{"compound": "amorphous oxide of Ga and Zn in the atomic ratio 1:1", "system": "O atom (bonded to 2 Ga and 1 Zn; 3.00 Å from the defect) at an O vacancy (charge 0; the missing O was bonded to 2 Ga and 1 Zn; nearest metals Ga at 1.5 Å, Ga at 1.7 Å, Ga at 3.5 Å, Ga at 3.6 Å and Zn at 3.6 Å)", "method": "r2SCAN", "remark": "not checked against measurements; a learned potential made the glass; includes a lasting rearrangement of the glass; with the core hole its sign may differ", "O 1s binding energy shift without final-state effects, relative to the O average in the defect-free film [eV]": 0.24, "ΔE_B(O 1s, initial state) with respect to the same site in the defect-free cell [eV]": -0.12}
{"compound": "InGaZnO4 in the amorphous state", "system": "O atom (bonded to 1 In, 1 Ga and 2 Zn; 2.48 Å from the defect) at an O vacancy with one H 2.7 Å away (charge -1; as H on metal; the missing O was bonded to 1 In and 2 Zn; the metals nearest to the vacant site are Zn at 1.2 Å, Zn at 1.8 Å, In at 2.3 Å, Ga at 2.9 Å and Ga at 2.9 Å)", "method": "r2SCAN", "remark": "not checked against measurements; a learned potential made the glass; metals trap two of the electrons, and in HSE06 such forms are almost never as stable as charge +1; without the cell's charged background, about 0.2 eV higher per unit of positive charge; with the core hole its sign may differ", "O 1s binding energy shift without final-state effects, relative to the O average in the defect-free film [eV]": -0.05, "ΔE_B(O 1s, initial state) with respect to the same site in the defect-free cell [eV]": -0.27}
{"compound": "amorphous In-Ga-Zn oxide (In:Ga:Zn = 3:2:1)", "system": "O atom (bonded to 3 In and 1 Zn; 2.69 Å from the defect) at interstitial H (charge +1; as a hydroxyl; nearest metals In at 2.6 Å, In at 2.6 Å, Ga at 2.6 Å, Ga at 2.7 Å and In at 3.0 Å)", "method": "r2SCAN", "remark": "not checked against measurements; a learned potential made the glass; without the cell's charged background, about 0.2 eV higher per unit of positive charge; with the core hole its sign may differ", "O 1s binding energy shift without final-state effects, relative to the O average in the defect-free film [eV]": -0.36, "ΔE_B(O 1s, initial state) with respect to the same site in the defect-free cell [eV]": 0.06}
{"compound": "amorphous Ga-Zn oxide (Ga:Zn = 2:1)", "system": "O atom (bonded to 2 Ga and 1 Zn; 3.84 Å from the defect) at an O vacancy (charge +2; the missing O was bonded to 3 Ga; nearest metals Ga at 2.3 Å, Ga at 2.4 Å, Ga at 2.7 Å, Zn at 2.9 Å and Ga at 3.1 Å)", "method": "r2SCAN", "remark": "not checked against measurements; a learned potential made the glass; includes a lasting rearrangement of the glass; without the cell's charged background, about 0.2 eV higher per unit of positive charge; with the core hole its sign may differ", "O 1s binding energy shift without final-state effects, relative to the O average in the defect-free film [eV]": -0.37, "ΔE_B(O 1s, initial state) with respect to the same site in the defect-free cell [eV]": -0.44}
{"compound": "amorphous oxide of In and Zn in the atomic ratio 5:1", "system": "O atom (bonded to 3 In; 1.62 Å from the defect) at interstitial H (charge -1; as a hydroxyl; nearest metals Zn at 2.5 Å, In at 2.7 Å, In at 2.9 Å, In at 2.9 Å and In at 3.1 Å)", "method": "r2SCAN", "remark": "not checked against measurements; a learned potential made the glass; it may ionize in a larger cell; metals trap two of the electrons, and in HSE06 such forms are almost never as stable as charge +1; includes a lasting rearrangement of the glass; without the cell's charged background, about 0.2 eV higher per unit of positive charge; with the core hole its sign may differ", "O 1s binding energy shift without final-state effects, relative to the O average in the defect-free film [eV]": -0.22, "ΔE_B(O 1s, initial state) with respect to the same site in the defect-free cell [eV]": 0.20}
{"compound": "Ga2O3 in the amorphous state", "system": "O atom (bonded to 3 Ga; 3.53 Å from the defect) at interstitial H (charge -1; as H on metal; nearest metals Ga at 1.6 Å, Ga at 2.8 Å, Ga at 2.9 Å, Ga at 3.0 Å and Ga at 3.2 Å)", "method": "r2SCAN", "remark": "not checked against measurements; a learned potential made the glass; usually not the lowest form at this charge; without the cell's charged background, about 0.2 eV higher per unit of positive charge; with the core hole its sign may differ", "O 1s binding energy shift without final-state effects, relative to the O average in the defect-free film [eV]": 0.34, "ΔE_B(O 1s, initial state) with respect to the same site in the defect-free cell [eV]": -0.13}
{"compound": "amorphous In-Ga-Zn oxide (In:Ga:Zn = 2:3:1)", "system": "O atom (bonded to 3 In and 1 Ga; to 2 In and 1 Ga without the defect; 3.34 Å from the defect) at interstitial H (charge -1; as a hydroxyl; nearest metals Ga at 2.3 Å, In at 2.8 Å, In at 2.8 Å, In at 2.9 Å and Ga at 2.9 Å)", "method": "r2SCAN", "remark": "not checked against measurements; a learned potential made the glass; metals trap two of the electrons, and in HSE06 such forms are almost never as stable as charge +1; includes a lasting rearrangement of the glass; without the cell's charged background, about 0.2 eV higher per unit of positive charge; with the core hole its sign may differ", "O 1s binding energy shift without final-state effects, relative to the O average in the defect-free film [eV]": -0.17, "ΔE_B(O 1s, initial state) with respect to the same site in the defect-free cell [eV]": 0.08}
{"compound": "amorphous 2:1:3 indium-gallium-zinc oxide", "system": "O atom (bonded to 1 In, 1 Ga and 2 Zn; 2.80 Å from the defect) at an O vacancy holding one H (charge +1; as H on metal; the missing O was bonded to 2 In and 2 Zn; nearest metals Zn at 2.0 Å, In at 2.3 Å, In at 2.3 Å, Zn at 3.0 Å and Zn at 3.1 Å)", "method": "r2SCAN", "remark": "not checked against measurements; a learned potential made the glass; without the cell's charged background, about 0.2 eV higher per unit of positive charge; with the core hole its sign may differ", "O 1s binding energy shift without final-state effects, relative to the O average in the defect-free film [eV]": 0.84, "ΔE_B(O 1s, initial state) with respect to the same site in the defect-free cell [eV]": 0.06}
{"compound": "amorphous oxide of In and Ga in the atomic ratio 2:1", "system": "O atom (bonded to 2 In and 1 Ga; 2.57 Å from the defect) at interstitial H (charge +1; as a hydroxyl; nearest metals Ga at 2.4 Å, In at 2.6 Å, Ga at 2.9 Å, In at 2.9 Å and In at 3.1 Å)", "method": "r2SCAN", "remark": "not checked against measurements; a learned potential made the glass; without the cell's charged background, about 0.2 eV higher per unit of positive charge; with the core hole its sign may differ", "O 1s binding energy shift without final-state effects, relative to the O average in the defect-free film [eV]": -0.37, "ΔE_B(O 1s, initial state) with respect to the same site in the defect-free cell [eV]": 0.12}
{"compound": "amorphous oxide of In and Zn in the atomic ratio 1:2", "system": "O atom (of a hydroxyl; neighbours Zn at 1.99 Å (which has 4 O), Zn at 2.14 Å (5 O), In at 2.39 Å (6 O); H at 0.975 Å; 0.97 Å from the defect) at interstitial H (charge -1; as a hydroxyl; nearest metals Zn at 2.4 Å, In at 2.5 Å, Zn at 2.6 Å, In at 2.7 Å and Zn at 2.7 Å)", "method": "r2SCAN", "remark": "not checked against measurements; a learned potential made the glass; it may ionize in a larger cell; metals trap two of the electrons, and in HSE06 such forms are almost never as stable as charge +1; without the cell's charged background, about 0.2 eV higher per unit of positive charge; with the core hole its sign may differ", "O 1s binding energy shift without final-state effects, relative to the O average in the defect-free film [eV]": 0.78, "ΔE_B(O 1s, initial state) with respect to the same site in the defect-free cell [eV]": 0.81}
{"compound": "amorphous In-Ga-Zn oxide (In:Ga:Zn = 1:4:1)", "system": "O atom (bonded to 2 Ga and 1 Zn; 3.95 Å from the defect) at an O vacancy holding one H (charge -1; as H on metal; the missing O was bonded to 3 Ga and 1 Zn; nearest metals Ga at 1.5 Å, Ga at 1.8 Å, Zn at 2.2 Å, Ga at 2.4 Å and Zn at 3.4 Å)", "method": "r2SCAN", "remark": "not checked against measurements; a learned potential made the glass; it may ionize in a larger cell; metals trap two of the electrons, and in HSE06 such forms are almost never as stable as charge +1; without the cell's charged background, about 0.2 eV higher per unit of positive charge; with the core hole its sign may differ", "O 1s binding energy shift without final-state effects, relative to the O average in the defect-free film [eV]": -0.27, "ΔE_B(O 1s, initial state) with respect to the same site in the defect-free cell [eV]": -0.05}
{"compound": "amorphous In-Ga-Zn oxide (In:Ga:Zn = 2:1:1)", "system": "O atom (bonded to 1 In, 1 Ga and 2 Zn; 2.84 Å from the defect) at an O vacancy holding one H (charge +1; as H on metal; the missing O was bonded to 3 In and 1 Zn; nearest metals In at 2.0 Å, Zn at 2.0 Å, In at 2.3 Å, In at 2.4 Å and Ga at 3.2 Å)", "method": "r2SCAN", "remark": "not checked against measurements; a learned potential made the glass; without the cell's charged background, about 0.2 eV higher per unit of positive charge; with the core hole its sign may differ", "O 1s binding energy shift without final-state effects, relative to the O average in the defect-free film [eV]": -0.22, "ΔE_B(O 1s, initial state) with respect to the same site in the defect-free cell [eV]": 0.06}
{"compound": "amorphous oxide of Ga and Zn in the atomic ratio 5:1", "system": "O atom (bonded to 3 Ga; 3.22 Å from the defect) at an O vacancy (charge +2; the missing O was bonded to 3 Ga; nearest metals Ga at 1.9 Å, Ga at 2.2 Å, Ga at 2.3 Å, Ga at 3.0 Å and Ga at 3.5 Å)", "method": "r2SCAN", "remark": "not checked against measurements; a learned potential made the glass; without the cell's charged background, about 0.2 eV higher per unit of positive charge; with the core hole its sign may differ", "O 1s binding energy shift without final-state effects, relative to the O average in the defect-free film [eV]": 0.62, "ΔE_B(O 1s, initial state) with respect to the same site in the defect-free cell [eV]": 0.12}
{"compound": "amorphous oxide of In and Ga in the atomic ratio 1:5", "system": "O atom (bonded to 1 In and 2 Ga; 3.55 Å from the defect) at interstitial H (charge +1; as a hydroxyl; nearest metals Ga at 2.5 Å, In at 2.6 Å, Ga at 2.6 Å, Ga at 2.7 Å and In at 2.8 Å)", "method": "r2SCAN", "remark": "not checked against measurements; a learned potential made the glass; without the cell's charged background, about 0.2 eV higher per unit of positive charge; with the core hole its sign may differ", "O 1s binding energy shift without final-state effects, relative to the O average in the defect-free film [eV]": -0.34, "ΔE_B(O 1s, initial state) with respect to the same site in the defect-free cell [eV]": 0.00}
{"compound": "amorphous 1:3:6 indium-gallium-zinc oxide", "system": "O atom (bonded to 1 Ga and 3 Zn; 3.04 Å from the defect) at interstitial H (charge -1; as a hydroxyl; nearest metals Zn at 2.5 Å, Ga at 2.5 Å, Zn at 2.5 Å, Ga at 2.7 Å and Zn at 3.0 Å)", "method": "r2SCAN", "remark": "not checked against measurements; a learned potential made the glass; metals trap two of the electrons, and in HSE06 such forms are almost never as stable as charge +1; includes a lasting rearrangement of the glass; without the cell's charged background, about 0.2 eV higher per unit of positive charge; with the core hole its sign may differ", "O 1s binding energy shift without final-state effects, relative to the O average in the defect-free film [eV]": 0.57, "ΔE_B(O 1s, initial state) with respect to the same site in the defect-free cell [eV]": 0.07}
{"compound": "amorphous In-Ga-Zn oxide (In:Ga:Zn = 1:1:2)", "system": "O atom (bonded to 1 In, 1 Ga and 2 Zn; 2.45 Å from the defect) at two interstitial H from a split H2 (charge 0; as one H on metal and a hydroxyl; the metals nearest to either H are Zn at 1.6 Å, Zn at 2.5 Å, In at 2.6 Å, In at 2.6 Å and In at 2.8 Å)", "method": "r2SCAN", "remark": "not checked against measurements; a learned potential made the glass; with the core hole its sign may differ", "O 1s binding energy shift without final-state effects, relative to the O average in the defect-free film [eV]": -0.05, "ΔE_B(O 1s, initial state) with respect to the same site in the defect-free cell [eV]": 0.21}
{"compound": "amorphous 1:3:2 indium-gallium-zinc oxide", "system": "O atom (bonded to 3 Ga; 2.97 Å from the defect) at an O vacancy holding one H (charge +1; as H on metal; the missing O was bonded to 1 Ga and 3 Zn; nearest metals Zn at 1.9 Å, Zn at 1.9 Å, Ga at 2.4 Å, Zn at 3.0 Å and Ga at 3.4 Å)", "method": "r2SCAN", "remark": "not checked against measurements; a learned potential made the glass; without the cell's charged background, about 0.2 eV higher per unit of positive charge; with the core hole its sign may differ", "O 1s binding energy shift without final-state effects, relative to the O average in the defect-free film [eV]": 0.12, "ΔE_B(O 1s, initial state) with respect to the same site in the defect-free cell [eV]": 0.47}
{"compound": "amorphous oxide of In and Zn in the atomic ratio 2:1", "system": "O atom (bonded to 4 In; to 4 In and 1 Zn without the defect; 3.13 Å from the defect) at interstitial H (charge -1; as H on metal; nearest metals In at 1.8 Å, Zn at 2.2 Å, Zn at 2.5 Å, In at 2.7 Å and In at 3.0 Å)", "method": "r2SCAN", "remark": "not checked against measurements; a learned potential made the glass; usually not the lowest form at this charge; includes a lasting rearrangement of the glass; without the cell's charged background, about 0.2 eV higher per unit of positive charge; with the core hole its sign may differ", "O 1s binding energy shift without final-state effects, relative to the O average in the defect-free film [eV]": -0.17, "ΔE_B(O 1s, initial state) with respect to the same site in the defect-free cell [eV]": -0.07}